Calculated properties

Within r²SCAN+rVV10, C16H12N4O2S [P-1] is found to have an electron effective mass at 15° from [01−1] of 2.2 m₀ and an electron effective mass at 10° from [011] of 2.7 m₀.
YBi2FeO6 [R3] was studied in r²SCAN+U, where its me* (∥ ab) equals 35 m₀ and its electron effective mass along c equals 22 m₀.
Within DFT (r2SCAN), NaTi2(PO4)3 [R-3c] is found to have a me* (∥ ab) of 16 m₀ and an electron effective mass along c of 15 m₀.
Co1 Cu1 O8 P2 [P2_1/m] was studied in r²SCAN+U, where its electron effective mass along b equals 0.39 m₀ and its electron effective mass at 10° from [101] equals 7.6 m₀.
F7 Ge1 Y1 [P2_1/c] was studied in DFT (r2SCAN), where its conduction-band effective mass normal to the (001) plane equals 0.75 m₀, its electron effective mass along b equals 0.90 m₀ and its electron effective mass along a equals 0.98 m₀.
Within r²SCAN+U, Cr1 Fr1 O7 V2 [P2/c] is found to have an electron effective mass along b of 4.2 m₀ and an electron effective mass along c of 6.3 m₀.
Within r²SCAN+rVV10, Rb2Cu2PaSe4 [C2/m] is found to have an effective mass mn* for electrons 4° away from the c axis of 0.86 m₀, an electron effective mass along b of 3.0 m₀ and an electron mass in a direction 4° away from the perpendicular to the b–c plane of 11 m₀.
Within r²SCAN+rVV10, Na3 Se6 Sn2 Ta1 [C2/m] is found to have an electron effective mass along b of 1.1 m₀, an electron mass 7° off the a-axis of 1.4 m₀ and a me* at 7° from the ab-plane normal of 2.3 m₀.
Within r²SCAN+rVV10, C16H12CuN4O4 [C2/c] is found to have an electron effective mass along c of 5.2 m₀.
Ba1 Mo1 O6 V1 [C2] was studied in r²SCAN+U, where its electron mass 5° off the a-axis equals 3.7 m₀, its electron effective mass along b equals 5.3 m₀ and its me* at 5° from the ab-plane normal equals 23 m₀.
C10H8ClMnN3O2 [P-1] was studied in r²SCAN+rVV10, where its effective electron mass along a direction 16° from [010] equals 1.8 m₀, its electron mass in a direction 19° away from the perpendicular to the b–c plane equals 5.0 m₀ and its me* at 6° from the ab-plane normal equals 20 m₀.
Within DFT (r2SCAN), Gd3YO6 [R-3] is found to have a me* (∥ ab) of 0.68 m₀ and an electron effective mass along c of 0.59 m₀.